Computed values

With DFT-HSE06, we obtain for double perovskite Pb2MgTeO6 [R-3] a net moment of 0.00 μB/atom.

Calculations on NaMn2ScO6 [Pmmn] with DFT-r2SCAN yield a density of 4.69 g/cm³ and a cohesive energy of 5.29 eV/atom.